When orthorhombic GeSi7 (space group Pmm2) is calculated with MACE-MPA-0 (machine-learned potential), the volume per atom is 20.8 Å³ per atom.
We ran r²SCAN on tetragonal Ga2Ru3W (space group P4/mmm) and found that its density of electronic states g(E) within roughly 0.4 eV on either side of the Fermi level is 0.528 states/eV per atom and its highest Gamma-point phonon wavenumber of the calculated cell is 254.5 cm^-1.
When cubic Al2Pd (space group Fm-3m) is calculated with r²SCAN, the a-axis length is 5.900 Å, the density ρ is 5.187 g/cm^3, the avg. NN distance r_NN is 2.555 Å and the shortest Pd nearest-neighbor distance is 2.555 Å.
When monoclinic Ba2C4CaO12Sr (space group Pm) is calculated with r2SCAN+rVV10 (remark: doubtful), the hole eff. mass (directional harmonic avg.) is 2.654 m_e.
We ran GGA-PBEsol on monoclinic AgBa2Cd2CuS5 (space group Cm) (remark: doubtful) and found that its low-frequency dielectric constant is 16.0.
When tetragonal Ca4S3Se (space group P4/mmm) (1 GPa) is calculated with HSE, the calculated band gap is 3.19 eV.
We ran r²SCAN on tetragonal Al2MoPt (space group P4/mmm) and found that its density of electronic states g(E) within roughly 0.2 eV on either side of the Fermi level is 0.698 states/eV per atom, its average electron speed at the Fermi level is 3.068 10⁵ m/s, its intraband plasma frequency ω_p (isotropic average) is 4.385 eV, its bare in-plane plasma frequency ω_p,ab is 4.757 eV, its bare c-axis plasma frequency ω_p,c is 3.524 eV and its bulk resistivity × MFP, directional mean is 13.55 10⁻¹⁶ Ω m².
We ran r²SCAN on orthorhombic Ag2AlLa2 (space group Immm) (with the lattice vectors of Ca2Ag2Al) and found that its lowest q = 0 optical phonon frequency ν_opt (minus sign if imaginary) is 58.17 cm^-1.
We ran Stillinger-Weber (force field) on rhombohedral HgS2Se2Zn3 (space group R3m) and found that its bulk modulus B is 73 GPa.
We ran MACE-MPA-0 (machine-learned potential) on trigonal CGaTaTi (space group P-3m1) (ε_biax = -3% in the (0001) plane) and found that its E_strained − E_unstrained is 28.60 meV/atom and its average in-plane stress (tensile positive) is -11.29 GPa.
When orthorhombic Cu2PtRh (space group Cmmm) is calculated with HISS, the calculated band gap is 0.00 eV.
When tetragonal Al2FeMn (space group P4/mmm) (ε_biax = +2% in the (100) plane) is calculated with HSE, the density of electronic states g(E) within roughly 0.2 eV on either side of the Fermi level is 0.319 states/eV per atom, the DOS spin polarization near E_F is -36.28 %, the max. atomic spin moment m_s is 3.649 μB, the E_strained − E_unstrained is -21.39 meV/atom and the average in-plane stress (tensile positive) is -1.940 GPa.
We ran r²SCAN on Mg4SSeTe2 (space group R3m) and found that its calculated minimum direct band gap is 2.210 eV.
When tetragonal Cu3Fe2 (space group I4/mmm) is calculated with EAM (force field), the Voigt–Reuss–Hill shear modulus is 37.92 GPa, the E_VRH is 103.6 GPa, the elastic stiffness constant C11 is 214.8 GPa, the elastic stiffness constant C12 is 53.72 GPa, the elastic stiffness constant C13 is 116.8 GPa and the elastic stiffness constant C33 is 152.5 GPa.
When tetragonal CdRu2Sc3 (space group P4/mmm) is calculated with GGA-PBEsol (remark: doubtful), the density of electronic states g(E) within roughly 0.2 eV on either side of the Fermi level is 0.654 states/eV per atom.
When rhombohedral Ni3Pt (space group R-3m) (+4.5% shear, axes [1-100] and [0001]) is calculated with GGA-PBEsol (remark: without LO-TO splitting), the top zone-centre optical mode is 298 cm^-1.